Computed values

At the DFT-HSE06 level, the Au4NiY5(101) surface (P4/mmm) (t_film = 6.9 Å) (remark: doubtful: it includes the strain energy of another functional's geometry) shows a surface energy of 1.14 J/m2.
At the PET-OMat-S (machine-learned potential) level, Se_Te (4-fold site) in AgTe8V4 (I-4m2) (substituted fraction x = 1/16) shows a substitution energy of -0.25 eV.
According to PBEsol+SOC, Pt_Zn in orthorhombic N2SiZn (substituted fraction x = 1/8) (remark: doubtful) has a calculated widest gap near the Fermi level of 1.015 eV.
At the PBEsol+DMFT level, Ag2Cr2SiS6 (C2/m) (remark: not the ground state) shows a largest lasting moment of a d shell in the paramagnet of 3.130 μB and a largest instantaneous moment of a d shell of 3.342 μB.
According to DFT-r2SCAN, Cu2Se3Si (Cc) has a calculated band gap of 0.68 eV.
At the DFT-HSE06 level, the F6NiRh(10-10) surface (R-3) (t_film = 4.3 Å) shows a calculated band gap of 0.51 eV.
Measurements on undoped AlCuS2 (I-42d) find a band gap of 3.4 eV. According to r2SCANh, B_Al in chalcopyrite AlCuS2 (B doping level: 25%) has a calculated widest gap near the Fermi level of 2.876 eV and a calculated gap between filled and empty levels of 2.876 eV.
According to HISS, Te_I (site 1 of 2) in I6Na2SnSr (R3) (substituted fraction x = 1/18) has a calculated widest gap near the Fermi level of 2.560 eV, a calculated gap between filled and empty levels of 1.016 eV, a net spin moment of the cell of 1 μB and a largest spin moment on one atom of 0.334 μB.
According to DFT-r2SCAN, neutral V_La in ordered LaGa0.5Al3.5 (P-4m2) (supercell size: 30 atoms) has a density of states within about 0.4 eV of the Fermi level of 0.386 states/eV per atom.
According to N12-SX, the Cl6CsHgTl(11-20) surface (P312) (t_film = 3.4 Å) has a calculated band gap of 4.26 eV.
At the DFT-r2SCAN level, Ce2Ni2Sn (Immm) (remark: doubtful: it includes the strain energy of another functional's geometry) shows an energy of formation of -0.47 eV/atom.
According to DFT-r2SCAN, TiVZn4 (P4/mmm) has a lattice constant a of 2.750 Å, a lattice constant c of 11.15 Å, a density of 7.094 g/cm³, a mean distance to the nearest neighbour of 2.665 Å and a shortest distance between two atoms of 2.641 Å.
According to DFT-PBEsol, H2HfTe (R3m) has a shear modulus (Hill average) of 66.15 GPa, a Young's modulus (Hill average) of 162.2 GPa, an elastic constant C11 of 213.7 GPa, an elastic constant C12 of 51.22 GPa, an elastic constant C13 of 34.58 GPa and an elastic constant C33 of 218.8 GPa.
When bulk FePd3 (Pm-3m) is measured, the band gap is 0 eV (a metal, no gap). According to DFT (LDA), the FePd3(11-20) surface (R-3m) (t_film = 4.1 Å) has a calculated band gap of 0.00 eV.
At the HISS level, the In2Ti3(10-11) surface (R-3m) (t_film = 3.9 Å) shows a density of states within about 0.2 eV of the Fermi level of 0.256 states/eV per atom, a spin polarisation near the Fermi level of -4.97 % and a largest spin moment on one atom of 1.434 μB.
According to OFR2, Lu_Pt in sudovikovite (PtSe2) (substituted fraction x = 1/9) (remark: doubtful: it includes the strain energy of another functional's geometry) has a substitution energy of -2.32 eV.